DFT results

ordered Cs0.5K0.5PbAs (space group P3m1, trigonal) by LDA => orientationally averaged effective hole mass (harmonic average) 0.385 m_0
AlCr2TiC2 (space group P63/mmc, hexagonal), -2% strain applied along the [0001] axis by HSE06 => density of electronic states g(E) within roughly 0.4 eV on either side of the Fermi level 0.260 states/eV per atom, spin polarization near the Fermi level 20.89 %, largest atomic spin magnetic moment 2.106 μB
ordered Si2.5Sn1.5C (space group Cm, monoclinic), under 5 GPa pressure by r2SCAN => maximum first-shell Si–neighbour separation r_max 2.717 Å, change in cell volume -5.152 %
PdTiSi (space group Pnma, orthorhombic) by r2SCAN => E_form -0.88 eV/atom
AlIn3Se4 (space group Cm), P1 order with 0% unlike pairs by HSE06+D3 => volume per atom 28.9 Å^3/atom
Pt3Pd3Ta2 (space group Pmmm, orthorhombic) by PBEsol (remark: without LO-TO splitting) => ω_max(Γ) 205 1/cm
CClN (space group Pmmn, orthorhombic) by rVV10 (remark: doubtful) => orientationally averaged effective hole mass (harmonic average) 4.195 m_0
Cu6Pb (space group R-3m) by PBEsol => density of electronic states g(E) within roughly 0.2 eV on either side of the Fermi level 0.297 states/eV per atom
EuLiTeF (space group P4/nmm) by PBEsol => mass density 6.126 g cm⁻³, average nearest-neighbour interatomic distance 2.614 Å, lattice parameter a 4.207 Å, c-axis length 9.357 Å, mean distance d_avg of the 8 nearest atoms from the Li site 2.856 Å
AgCuNi12Rh2 (space group Cmmm, orthorhombic) by PBEsol => E_form 0.09 eV/atom
C8H28F6N2O4V2 (space group P-1, triclinic), under 0.5 GPa pressure by r2SCAN+D3(BJ) => theoretical band-gap energy 2.12 eV
Ge2SeTe (space group P21/m), +1.12% shear strain between [100] and [010] by GW (G₀W₀@PBE) (remark: doubtful: the step to a band edge, which was taken from another method's bands, may not hold here) => theoretical direct band gap 0.427 eV
Pt6FeCr (space group P4/mmm, tetragonal), under biaxial strain of +1.6% in the (110) plane by PBEsol => net magnetization 0.90 μB/atom
Fe2TiScC (space group P4/mmm, tetragonal), using the ScMnFe2C cell parameters by HSE06 => net magnetization 0.87 μB/atom
ordered Sn0.5Ge0.5Se (space group Pmn21, orthorhombic) by rev-vdW-DF2 => volume per atom 25.4 Å^3/atom
V6AlGa (space group P-4m2), -1% biaxial strain in the (001) plane by PBEsol => lattice parameter a 4.723 Å, c-axis length 9.549 Å, mass density 6.275 g cm⁻³, average nearest-neighbour interatomic distance 2.414 Å, min. V–1NN distance 2.310 Å, maximum first-shell V–neighbour separation r_max 2.953 Å